Simulation summary

formula, symmetry, system, functional, remark, direction-averaged surface stress (tensile positive) [N/m]
Zr6CoGa2(10-10) surface, "P-62m, No. 189", "Zr-terminated, with Ga beneath", r2SCAN, -, 1.4
Pr3AlN, Pm-3m, "(111) surface, ending in half a plane of N over Pr3Al", r2SCAN+rVV10, -, 0.8
ErCuGe(10-10) surface, "P63mc, No. 186", "CuGe-terminated, with 2 Er beneath", r2SCAN, -, 0.9
Na2CuAs(110) surface, "Cmcm, No. 63", "Na-terminated, with As beneath", r2SCAN, -, 0.2
B2 W0.5Mo0.5(100) surface, -, "terminated by a half-occupied layer of Mo, with W beneath", r2SCAN, -, 5.1
LaCrGe3, P63/mmc, "(10-10) surface, ending in Ge over La", r2SCAN, -, 2.8
ZrMn6GaSn5(0001) surface, "P-6m2, No. 187", "terminated by a half-occupied layer of Sn, with Sn beneath", r2SCAN, -, 1.4
BaCaAg2As2, P-3m1, "(0001) surface, ending in half a plane of Ba over As", r2SCAN+rVV10, "The ionisation energy lies outside the usual range, so it may be wrong", 0.4
Ba3TiO5, I4/mcm, "(100) surface, ending in Ba over 2 O", r2SCAN, -, 0.5
BaMg2P2(001) surface, "I4/mmm, No. 139", "terminated by a half-occupied layer of Ba, with P beneath", r2SCAN, -, -0.6
Mn2GeC, P63/mmc, "(10-10) surface, ending in Ge (out of Mn2Ge) over 2 Mn (out of Mn2Ge) and 2 C", r2SCAN, -, 1.1
AlTiN2(100) surface, "P4/mmm, No. 123", "terminated by a half-occupied layer of TiN, with AlN beneath", r2SCAN, -, 1.9